Computed values

At the r2SCAN+U level, a configurationally random alloy of SrNb0.75V0.25O3 [#221] shows a ΔH_f of -3.19 eV atom⁻¹.
At the r²SCAN level, a (110)-oriented surface of cubic TaRu3 [#221] (outermost layer a half layer of Ru, subsurface TaRu) shows a vacuum work function of 4.29 eV.
At the r2SCAN with HSE06 band edges level, a Cl dopant on an O site in tetragonal SrCrO4 [#88] (remark: further charges may be stable) shows a ZPL position for hole capture by a center of charge 0 of 2.15 eV, a structural relaxation energy after a defect of charge 0 captures a hole of 0.82 eV, a mean phonon energy ħω for hole capture at q = 0 of 78 meV, a lower limit on the Huang–Rhys factor for hole capture by a center of charge 0 of 10.5, a classical hole capture barrier (q = 0) of 0.55 eV and an E_em (radiative h⁺ capture, initial charge 0) of 1.34 eV.
At the r2SCAN with HSE06 band edges level, Li vacancy in Li2CdSnS4 [Pmn21] (remark: further charges may be stable) shows a luminescence band width at room temperature for capture of an electron by the defect with charge 0 of 0.44 eV.
According to r2SCAN+rVV10, a (121)-oriented surface of olivine-type Mg2SnSe4 (outermost layer Se (out of 3 Se), subsurface 2 Se (out of 3 Se) and Se) has an offset of occupied surface levels above the VB edge of 0.35 eV and a mean in-plane tensile surface stress of 0.5 N/m.
At the HSE level, a Si dopant on a Ga site adjacent to a missing In atom in CuAu-I ordered In0.5Ga0.5As (ordered alloy) (remark: Si_Ga–v_In can rearrange into a lower defect; v_In can rearrange into a lower defect) shows an E_bind (p-type limit, E_F = E_v, positive if bound) of 0.36 eV and an E_bind (neutral defects, positive if bound) of 0.99 eV.
According to r2SCAN with HSE06 band edges, a missing K atom in monoclinic KAu(IO3)4 [#5] (remark: further charges may be stable) has a zero-phonon line energy E_ZPL for capture of an electron by the defect with charge 0 of 2.50 eV, a d_FC (electron capture, initial charge state 0) of 1.41 eV, an average vibrational quantum for electron capture by a centre of charge 0 of 47 meV, a Huang–Rhys factor (lower bound) for electron capture in the 0 charge state of 30.0, a classical NMP barrier (e⁻ capture, initial charge state 0) of 0.21 eV and a luminescence peak if a centre of charge 0 captures an electron radiatively of 1.09 eV.
At the r²SCAN level, a Cu dopant on a Zn site adjacent to a F dopant on an O site in ZnO shows a (0/+1) charge transition level above the VBM of 1.08 eV.
According to r2SCAN+U, a configurationally random alloy of In1.75V0.25O3 [#167] has an average V–O nearest-neighbor distance of 2.07 Å and an average In–O nearest-neighbor distance of 2.19 Å.
At the HSE level, Hf hopping between interstitial positions in tetragonal TiO2 [#141] (anatase, 4+ charge state) shows an E_m (3D) of 2.11 eV.
According to r2SCAN+rVV10, a (0001)-oriented surface of 1T-PtTe2 (outermost layer Te, subsurface Pt) has a cleavage energy of 33.2 meV/Å^2 and a mean in-plane tensile surface stress of 1.0 N/m.
According to r2SCAN with HSE06 band edges, Mg on Cu's site in Cu2GaAlSe2S2 [C2] (site 2a at 0 0 0, in the growth that favours it most) (remark: further charges may be stable) has an E_f(q = +1, E_F = E_VBM) of -0.56 eV and an E_f(q = -1, E_F = E_VBM) of 3.64 eV.
At the r2SCAN+rVV10 level, tetragonal GeNbTe [#129] shows a ΔH_f of -0.44 eV atom⁻¹.
According to r2SCAN+rVV10 with HSE06 band edges, a Cu antisite on the Tl site in monoclinic Tl3Cu3Ta2S8 [#5] (Wyckoff position 2a at (0, 0, 0), chemical potentials most favourable to the defect) has a defect formation enthalpy with the Fermi energy at midgap of 0.94 eV.
At the r²SCAN level, a (311)-oriented surface of orthorhombic Y2CuO4 [#64] (outermost layer a half layer of O, subsurface 2 O and O, from the bulk band edges) shows an electron affinity (EA) of 4.77 eV.
At the r2SCAN with HSE06 band edges level, Mg on Na's site in Na2PtH6 [Fm-3m] (in equilibrium with the phases into which the crystal would decompose) shows an E_f(q = +1, E_F = E_VBM) of -2.07 eV, an E_f(q = 0, E_F = E_VBM) of 2.41 eV and an E_f(q = -1, E_F = E_VBM) of 7.05 eV.
According to r2SCAN+rVV10 with HSE06 band edges, a Sr dopant on an Ag site in tetragonal AgCu2NbSe4 [#111] has a (0/+1) charge transition level above the VBM of 1.60 eV and a donor ionization energy (0/+1) of 0.42 eV.
At the r2SCAN with HSE06 band edges level, a Cr dopant on a Si site in alpha-Si3N4 (growth environment most conducive to this defect, lattice site 6c (0.08, 0.51, 0)) shows a defect formation enthalpy with the Fermi energy at midgap of 1.66 eV.
According to HSE, a missing P atom in monoclinic P2S7 [#14] (crystallographic site 4e, x/a = 0.34, y/b = 0.71, z/c = 0.82) (remark: From another starting structure this defect rearranged the whole cell, so a lower form exists, its energies are upper limits, and its levels may be wrong) has a (0/+1) charge transition level above the VBM of 1.52 eV, a donor ionization energy (0/+1) of 1.44 eV, an acceptor ionization energy (−1/0) of 1.57 eV and a (−1/0) charge transition level below the CBM of 1.39 eV.
According to HSE, In hopping between interstitial positions in tetragonal SnO2 [#136] (rutile, 3+ charge state) has an energy barrier for migration along [0 0 1] of 0.43 eV.
According to r²SCAN, an Al dopant on an In site adjacent to a C dopant on an O site in bixbyite In2O3 (remark: the host may rearrange around C_O(+4)) has an E_bind ((Al(In)-C(O))⁺⁴ formed from Al(In)⁰ + C(O)⁺⁴, positive if bound) of 0.75 eV.
At the r²SCAN level, the (100) surface of LaNiO2 [P4/mmm] (ending in LaO over NiO and, on the other side, ending in NiO over LaO) shows a surface energy averaged over both terminations of 1.50 J/m^2 and an average tensile surface stress (τ_11 + τ_22)/2 of 2.3 N/m.
At the r²SCAN level, a (101)-oriented surface of tetragonal Pt3Sb [#139] (outermost layer Pt, subsurface Pt and Pt and, on the other side, outermost layer Pt, subsurface Sb) shows a surface energy averaged over both terminations of 1.31 J/m^2 and an average tensile surface stress (τ_11 + τ_22)/2 of 2.0 N/m.
According to r2SCAN with HSE06 band edges, a missing S atom in tetragonal YPS4 [#142] (32g site at (0.09, 0.11, 0.0), under growth conditions most favorable to the defect) (remark: further charges may be stable) has an E_f(q = +2, E_F = E_VBM) of -0.93 eV, an E_f(q = +1, E_F = E_VBM) of -0.18 eV and an E_f(q = 0, E_F = E_VBM) of 0.89 eV.